Simulation summary

Formula, Space group, System, Theory, Remark, Result
NbV₃Cr₂Co₂, I4mm, -, PBEsol+DMFT, -, largest local d moment surviving at long times in the paramagnet 0.495 Bohr magnetons; highest instantaneous on-site magnetic moment of the d electrons 1.907 Bohr magnetons; quasiparticle mass renormalization 1.545
VRu₃, -, "thin film exposing the (111) face, approximately 9 Å thick, with Zn on the outermost Ru sites", LDA, -, vacuum work function 4.7 eV
(0 0 1) Mg₂La₈In surface, C2/m, slab thickness = 22.8 Å, HSE06, -, calculated electronic band gap 0.0 eV
Bi₂S₃O₁₂, C2/c, "Ge_Bi, 1/4 substitution", r2SCAN, doubtful: the result may have an error that comes from the set-up or the analysis, mean distance between the dopant and its 9 nearest neighbours 2.548 Å
(112̄0) Zr₂PbC MAX phase surface, -, slab thickness = 6.7 Å, HSE06, -, electronic density of states near the Fermi level (within about 0.2 eV) 0.459 states/eV per atom
BeNi₂Si, P4/mmm, "neutral V_Be, 32-atom supercell", r2SCAN+rVV10, -, electronic density of states near the Fermi level (within about 0.4 eV) 0.450 states/eV per atom
CaRuGa₂, R3̄m, -, TM, -, electronic density of states near the Fermi level (within about 0.2 eV) 0.441 states/eV per atom; mean magnitude of the group velocity on the Fermi surface 5.584 10⁵ m/s
Fe₄Pt, I4/m, "Ga_Pt, 1/5 substitution", HSE06, doubtful: it includes the strain energy of another functional's geometry, ΔE_sub 0.6 eV
A15 V₃Au, Pm3̄n, "In_Au, 1/8 substitution", r2SCAN+D3(BJ)-ATM, -, ΔE_sub 0.5 eV
(101̄1) IrRh₄ surface, R3̄m, slab thickness = 6.9 Å, N12, -, calculated electronic band gap 0.0 eV
CdHg₅S₂Te₄, P3m1, "Se_Te (site 3 of 4), 1/12 substitution", r2SCAN, -, a-axis lattice constant 4.484 Å; lattice constant c 21.97 Å; mean distance between the dopant and its 4 nearest neighbours 2.680 Å; atomic volume change ΔΩ/Ω0 -1.094 %
Pd₃V₂S₈, P3̄m1, "ultrathin sheet, layer count 3", r2SCAN+D3(BJ), -, ionization potential (IP) 6.8 eV
Mg₂Sc₂Co, I4/mmm, -, PET-OMat-S (machine-learned potential), without LO-TO splitting, maximum zone-center phonon frequency (no LO-TO splitting) 268 1/cm
Ti4FeNi, P4/mmm, -, EAM (force field), -, "C44 84.13 GPa; Poisson's ratio (Hill) 0.362; speed of sound (longitudinal, polycrystalline) 5.564 km/s; polycrystalline transverse sound velocity 2.590 km/s; Debye characteristic temperature from elastic data 350.2 K"
Ti₆CoS₂, P31m, "neutral V_S, supercell size: 27 atoms, reference: pure elements", HSE06, doubtful: it includes the strain energy of another functional's geometry, defect formation enthalpy ΔHf 5.4 eV
A15 Nb₃Si, -, "Au_Si, 1/8 substitution", PBEsol, -, electronic density of states near the Fermi level (within about 0.4 eV) 1.019 states/eV per atom
BaSe₂O₅ (barium diselenite), C2/c, -, rVV10, -, directionally averaged hole effective mass (harmonic mean) 1.505 m_0; Hill-averaged shear modulus GH 18.15 GPa; polycrystalline Young's modulus (Hill) 45.86 GPa; Poisson's ratio (Hill) 0.264
Ca₂Pd₂Si, Fdd2, "neutral Pd_Ca, supercell size: 30 atoms, reference: pure elements", HSE06, doubtful: it includes the strain energy of another functional's geometry, defect formation enthalpy ΔHf 0.8 eV
(0 0 1) PdNi₄Cu₄ surface, I4/mmm, slab thickness = 3.5 Å, optPBE-vdW, -, max. atomic spin moment ms 0.609 Bohr magnetons
(1 0 0) TaPd₂ surface, Immm, slab thickness = 7.1 Å, rev-vdW-DF2, -, calculated electronic band gap 0.0 eV
Sc₃Rh₂In₄, P6̄, "Cd_In (12-fold site), 1/12 substitution", PET-OMat-S (machine-learned potential), -, ΔE_sub 0.4 eV
Y₃AuZn₂, P4/mmm, "neutral V_Au, 24-atom supercell", mBEEF, -, electronic density of states near the Fermi level (within about 0.4 eV) 0.748 states/eV per atom
BaMgSnAs₂, Cmc2₁, -, PET-OMat-S (machine-learned potential), -, formation enthalpy -0.7 eV/atom
MgIn₂SnO₆, R3, "neutral V_Sn, 40-atom supercell", MS-B86bl, -, total magnetization of the cell 4.002 Bohr magnetons; max. atomic spin moment ms 0.591 Bohr magnetons
MgCd₄Hg₃S₈, P3m1, "neutral Hg_Cd (site 4 of 4), supercell size: 48 atoms, reference: pure elements", SCAN, doubtful: it includes the strain energy of another functional's geometry, defect formation enthalpy ΔHf 1.2 eV
Ti₃PdPt₂In₃, P6̄, -, PBEsol, -, electronic density of states near the Fermi level (within about 0.4 eV) 0.685 states/eV per atom; near-EF spin polarization 6.12 %; highest zone-center phonon frequency of the computed cell 233.7 1/cm; max. atomic spin moment ms 0.290 Bohr magnetons
YNi₂Al₂, I4/mmm, "neutral Al_Ni (4-fold site), 30-atom supercell", HSE06, -, electronic density of states near the Fermi level (within about 0.4 eV) 0.524 states/eV per atom
D019 titanium trialuminide, -, "neutral Heᵢ, in the aluminum-rich limit, using a cell of 48 atoms", HSE06, doubtful: it includes the strain energy of another functional's geometry, defect formation enthalpy ΔHf 3.4 eV
CuAl2-type Ta₂Ni, -, "Li_Ni, 25% Li-doped", HSE12s, -, electronic density of states near the Fermi level (within about 0.4 eV) 0.762 states/eV per atom
MgSc₃In₂, -, "thin film exposing the (101̄0) face, roughly 9 Å in thickness, a {211} face of the cubic parent, outermost indium substituted with aluminum", PBEsol, -, average nearest-neighbor distance ⟨dNN⟩ 2.952 Å; z_max − z_min of the atomic positions 7.100 Å; shortest interatomic distance between a substituted site and the remainder of the film 2.851 Å
(1 1 0) La₂ScAg surface, P4mm, slab thickness = 20.1 Å, PBEsol, -, electronic density of states near the Fermi level (within about 0.2 eV) 1.341 states/eV per atom
Ni₄AuZn₃, Pmma, -, PBEsol, -, electronic density of states near the Fermi level (within about 0.4 eV) 0.627 states/eV per atom